First-principles data

We ran LDA on a Pb-for-In substitution in a sheet of InSbSe₃ (substitution level 1/4) (remark: doubtful: it includes the strain energy of another functional's geometry) and found that its substitution energy is 0.68 eV.
We ran Hartree-Fock on ordered Cd₀.₂Mg₀.₂Zn₀.₆O [P1] (remark: doubtful: it includes the strain energy of another functional's geometry) and found that its energy of mixing from CdZn4O5 and CdMg4O5 in the I-4 structure is -2.821 meV/atom.
When Ag₅Ni₃ [Cmmm] is calculated with r²SCAN, the volume is 14.7 Å³ per atom.
We ran PET-MAD-S 1.6 (machine-learned potential) on a neutral As-on-Pt antisite in YPtAs [P63/mmc] (36-atom cell, from the pure elements) and found that its defect formation energy is 2.21 eV.
When the (101) surface of Ca2LaAu2 [P4/mbm] (7.6 Å film) is calculated with r²SCAN, the work function is 2.89 eV.
When the (11-20) surface of ScAgGe [P-6m2] (10.8 Å film) is calculated with vdW-DF-cx, the density of states within about 0.2 eV of the Fermi level is 0.520 states/eV per atom.
When a Pt-for-Fe substitution in Al₉Fe₂Ba [P6/mmm] (substitution level 1/4) is calculated with LAK, the density of states within about 0.4 eV of the Fermi level is 0.410 states/eV per atom.
When a (001)-oriented film of In₂PdCa (around 8 angstroms thick, outermost indium swapped out for cadmium) is calculated with HSE06, the density of states within about 0.2 eV of the Fermi level is 0.382 states/eV per atom.